Calculated properties

According to HSE06+D3(BJ), Mo replacing Al near the interface of amorphous Al₂O₃ on a single MoS₂ layer (5.0 Å from interface 1 in a-Al₂O₃, coordinated by 4 O) (remark: one site in one model; this method missed its lab check) has an isotropic 95Mo hyperfine splitting constant of the atom bearing the most spin density, in the +1 charge state of 76.7 MHz.